Computed values

According to HSE06 hybrid DFT, the (010) surface of SrSbS2I [P21/m] (10.5 Å film) has a computed band gap of 2.59 eV.
According to HSE06 hybrid DFT, CuCdAlTe3(010) [Cm, No. 8] (8.7-Å-thick slab) has a computed band gap of 2.15 eV.